Simulation summary

crystal, system, functional, remark, result
amorphous SiO2 with 4.1×10¹⁴ OH/cm², "reaction Ru(C6H6)(chd) → Ru(C6H6)* + chd (Ru(C6H6)(chd) = (benzene)(1,3-cyclohexadiene)ruthenium) at a full inhibitor layer of (dimethylamino)trimethylsilane (bound by SiMe3(NMe2) + H* → SiC3H9* + C2H7N; 2.8 per nm²), less one molecule per cell,, 1.45 nm² cell, gas at 10 Pa", transition-state theory on HSE06-D3(BJ)//r²SCAN+rVV10, not checked against measurements; no saddle was found; one patch of a glass that a learned potential made; the products lie above the transition state; the slab has a lower form; with estimated vibrations, "lg(r_net / s⁻¹) per site, competing pathways excluded, T = 150 °C -31.2; lg(r_net / s⁻¹) per site, competing pathways excluded, T = 250 °C -24.5; lg(r_net / s⁻¹) per site, competing pathways excluded, T = 350 °C -19.9"
amorphous Si3N4 with 4.3 NH2 and 4.3 NH per nm², "reaction [C2H3O2]* + Ru(PhEt)(Et-chd) → [C2H3O2]Ru(PhEt)* + Et-chd (Ru(PhEt)(Et-chd) = (1-ethyl-1,4-cyclohexadiene)(ethylbenzene)ruthenium) at a full inhibitor layer of acetic acid (bound by AcOH + NH2* → C2H3O2* + NH3; 4.3 per nm²), 1.16 nm² cell, gas at 10 Pa", transition-state theory on rev-vdW-DF2//r²SCAN+rVV10, "not checked against measurements; crowded by its periodic images; from a constrained structure, not a true saddle; its edge-sharing tetrahedra may be unusually reactive; one patch of a glass that a learned potential made; the products lie above the transition state; the slab has a lower form; with estimated vibrations", "lg(r_net / s⁻¹) per site, competing pathways excluded, T = 150 °C -21.3; lg(r_net / s⁻¹) per site, competing pathways excluded, T = 250 °C -17.2; lg(r_net / s⁻¹) per site, competing pathways excluded, T = 350 °C -14.4"
amorphous HfO2 with 6.7×10¹⁴ OH/cm², "reaction O-H* + HfCp(NMe2)3 → O-Hf(C5H5)(NMe2)2* + HNMe2 (HfCp(NMe2)3 = (cyclopentadienyl)tris(dimethylamido)hafnium) at a full inhibitor layer of pivalic acid (bound by tBuCOOH + OH* → C5H9O2* + H2O; 3.3 per nm²), less one molecule per cell,, 1.19 nm² cell, gas at 10 Pa", transition-state theory on HSE06-D3(BJ)//r²SCAN+rVV10, not checked against measurements; one patch of a glass that a learned potential made; with estimated vibrations, "lg(r_net / s⁻¹) per site, competing pathways excluded, T = 150 °C -21.4; lg(r_net / s⁻¹) per site, competing pathways excluded, T = 250 °C -18.7; lg(r_net / s⁻¹) per site, competing pathways excluded, T = 350 °C -16.8"
amorphous Al2O3 with 7.2×10¹⁴ OH/cm², "reaction Mo(CO)6 → Mo(CO)5* + CO at a full inhibitor layer of CF3COOH (bound by CF3COOH + OH* → C2O2F3* + H2O; 3.6 per nm²), less one molecule per cell,, 1.11 nm² cell, gas at 10 Pa", transition-state theory on optB88-vdW//r²SCAN+rVV10, not checked against measurements; one patch of a glass that a learned potential made; the slab has a lower form; with estimated vibrations, "lg(r_net / s⁻¹) per site, competing pathways excluded, T = 150 °C -6.9; lg(r_net / s⁻¹) per site, competing pathways excluded, T = 250 °C -4.8; lg(r_net / s⁻¹) per site, competing pathways excluded, T = 350 °C -4.0"
bare Cu(111), "reaction Ru(chd)(CO)3 → Ru(chd)(CO)2* + CO* (Ru(chd)(CO)3 = tricarbonyl(1,3-cyclohexadiene)ruthenium), 0.88 nm² cell, gas at 10 Pa", transition-state theory on optB88-vdW//r²SCAN+rVV10, "r2SCAN+rVV10 missed its lab check on sticking probabilities; a lower, reacted state exists; the product can fall back, so it assumes a further step that takes 1 s; with estimated vibrations", "lg(r_net / s⁻¹) per site, competing pathways excluded, T = 150 °C 1.8; lg(r_net / s⁻¹) per site, competing pathways excluded, T = 250 °C -1.0; lg(r_net / s⁻¹) per site, competing pathways excluded, T = 350 °C -2.9; lg(r_net / s⁻¹) per site, competing pathways excluded, T = 450 °C -4.2"
bare TiN(100), "reaction MoCl5 → MoCl4* + Cl* at a full inhibitor layer of 1-hexyne (bound by BuCCH → C6H9* + ½ H2; 5.6 per nm²), less one molecule per cell,, 1.78 nm² cell, gas at 10 Pa", transition-state theory on optB88-vdW//r²SCAN+rVV10, "not checked against measurements; from a constrained structure, not a true saddle; other bonds change too; the adsorbed precursor is ionized, so this holds only at about one per cell; the inhibitors move aside, over an unknown barrier; the top may be a constrained point on the way into the layer; with estimated vibrations", "lg(r_net / s⁻¹) per site, competing pathways excluded, T = 250 °C 4.1; lg(r_net / s⁻¹) per site, competing pathways excluded, T = 400 °C 4.1; lg(r_net / s⁻¹) per site, competing pathways excluded, T = 550 °C 3.9"
amorphous Ta2O5 with 4.7×10¹⁴ OH/cm², "reaction [C2H5O]* + MoCl5 → Cl* + [C2H5O]MoCl4 at a full inhibitor layer of ethanol (bound by EtOH + OH* → C2H5O* + H2O; 4.7 per nm²), 1.27 nm² cell, gas at 10 Pa", transition-state theory on r²SCAN+rVV10, "not checked against measurements; a higher saddle may lie on the way; from a constrained structure, not a true saddle; in the adsorbed product the ligand only bridges to the surface; one patch of a glass that a learned potential made; the products lie above the transition state; the slab has a lower form; the top may be a constrained point on the way into the layer; with estimated vibrations", "lg(r_net / s⁻¹) per site, competing pathways excluded, T = 250 °C 1.9; lg(r_net / s⁻¹) per site, competing pathways excluded, T = 400 °C 1.3; lg(r_net / s⁻¹) per site, competing pathways excluded, T = 550 °C 1.0"
bare Ru(0001) surface, "reaction [C2H3O2]* + RuCpEt(CO)2 → [C2H3O2]Ru(C5H5)Et(CO)* + CO (RuCpEt(CO)2 = dicarbonyl(cyclopentadienyl)(ethyl)ruthenium) at a full inhibitor layer of acetic acid (bound by AcOH → C2H3O2* + ½ H2; 7.6 per nm²), less one molecule per cell,, 1.57 nm² cell, gas at 10 Pa", transition-state theory on optB88-vdW//r²SCAN+rVV10, "not checked against measurements; from a constrained structure, not a true saddle; the final products' energy is unknown; with estimated vibrations", "lg(r_net / s⁻¹) per site, competing pathways excluded, T = 150 °C -29.1; lg(r_net / s⁻¹) per site, competing pathways excluded, T = 250 °C -24.1; lg(r_net / s⁻¹) per site, competing pathways excluded, T = 350 °C -20.7"
bare Co(0001) surface, "reaction [C2H5O]* + Ru(EtCp)2 → EtCp* + [C2H5O]Ru(EtCp) (Ru(EtCp)2 = bis(ethylcyclopentadienyl)ruthenium) at a full inhibitor layer of ethanol (bound by EtOH → C2H5O* + ½ H2; 5.4 per nm²), 1.47 nm² cell, gas at 10 Pa", transition-state theory on r²SCAN+rVV10, "not checked against measurements; a higher saddle may lie on the way; an inhibitor lifts off the surface, over an unknown barrier; an unconfirmed saddle; with estimated vibrations", "lg(r_net / s⁻¹) per site, competing pathways excluded, T = 150 °C -35.1; lg(r_net / s⁻¹) per site, competing pathways excluded, T = 250 °C -28.6; lg(r_net / s⁻¹) per site, competing pathways excluded, T = 350 °C -24.2"
amorphous TiO2 with 4.1×10¹⁴ OH/cm², "reaction O-[C5H13O2Si]* + Hf(NMe2)4 → O-Hf(NMe2)3* + [C5H13O2Si]NMe2 (Hf(NMe2)4 = tetrakis(dimethylamido)hafnium) at a full inhibitor layer of trimethoxy(propyl)silane (bound by Si(nPr)(OMe)3 + H* → SiC5H13O2* + CH4O; 2.0 per nm²), 1.46 nm² cell, gas at 10 Pa", transition-state theory on r²SCAN+rVV10, "not checked against measurements; from a constrained structure, not a true saddle; one patch of a glass that a learned potential made; the separated products may be too high; with estimated vibrations", "lg(r_net / s⁻¹) per site, competing pathways excluded, T = 150 °C -6.3; lg(r_net / s⁻¹) per site, competing pathways excluded, T = 250 °C -6.3; lg(r_net / s⁻¹) per site, competing pathways excluded, T = 350 °C -6.2"
amorphous WO3 with 4.1 OH per nm² (a model of tungsten's native oxide), "reaction O-H* + MoO2Br2 → O-MoOBr2(OH)*, 1.46 nm² cell, gas at 10 Pa", transition-state theory on rev-vdW-DF2//r²SCAN+rVV10, "this method missed its lab check on sticking probabilities; a lower path may exist; includes a surface proton's move; one patch of a glass that a learned potential made; the product can fall back, so it assumes a further step that takes 1 s; with estimated vibrations", "lg(r_net / s⁻¹) per site, competing pathways excluded, T = 150 °C -8.4; lg(r_net / s⁻¹) per site, competing pathways excluded, T = 250 °C -9.5; lg(r_net / s⁻¹) per site, competing pathways excluded, T = 350 °C -10.3; lg(r_net / s⁻¹) per site, competing pathways excluded, T = 450 °C -10.8"
bare W(110), "reaction [C8H19O3P]* + Mo(CO)6 → [C8H19O3P]Mo(CO)5* + CO at a full inhibitor layer of octylphosphonic acid (bound by OctPO3H2 → PC8H18O3* + ½ H2; 5.4 per nm²), 1.48 nm² cell, gas at 10 Pa", transition-state theory on rev-vdW-DF2//r²SCAN+rVV10, "not checked against measurements; from a constrained structure, not a true saddle; the final products' energy is unknown; with estimated vibrations", "lg(r_net / s⁻¹) per site, competing pathways excluded, T = 150 °C -83.9; lg(r_net / s⁻¹) per site, competing pathways excluded, T = 250 °C -68.3; lg(r_net / s⁻¹) per site, competing pathways excluded, T = 350 °C -57.7"